Calculated properties

TiWCoCu (Pm); r2SCAN; volume per atom: 13.6 Å³ per atom
infinite-layer SrCuO2 (P4/mmm); PBEsol; volume per atom: 13.0 Å³ per atom
UCo5Si3 (P4/mmm), +1.5% biaxial strain in the (001) plane; MACE-MPA-0 (machine-learned potential); volume per atom: 12.9 Å³ per atom
LaYRh2In4 (C2/m), under an applied pressure of 1.5 GPa; PBEsol; volume per atom: 21.4 Å³ per atom